cubic C (carbon) in Fd-3m, (Al(C) + Be(C)) complex, charge +1, spin 1, about C3v symmetry, nucleus: C with 4 C at 1.50 to 1.55 Å, 1.5 Å from the atom with the most spin, mean of 3 alike
functional: DFT-HSE06
isotropic ¹³C hyperfine coupling constant: -6.23 MHz
¹³C anisotropic hyperfine parameter b (A∥ = a + 2b): 0.85 MHz
integrated spin magnetization in the atom's Voronoi volume: 0.002 electrons
local s-channel spin population (PAW-sphere projection): -0.002 electrons
p-orbital spin population in the atom's PAW sphere: -0.001 electrons

beta-silicon carbide, Zn(Si), 3C polytype, charge -1, spin 1/2, about C3v symmetry, nucleus: C with 4 Si at 1.87 to 1.90 Å, 6.35 Å from the atom with the most spin, mean of 3 alike
functional: DFT-HSE06
isotropic ¹³C hyperfine coupling constant: 3.69 MHz
¹³C anisotropic hyperfine parameter b (A∥ = a + 2b): 1.25 MHz
integrated spin magnetization in the atom's Voronoi volume: 0.011 electrons
local s-channel spin population (PAW-sphere projection): 0.001 electrons
p-orbital spin population in the atom's PAW sphere: 0.007 electrons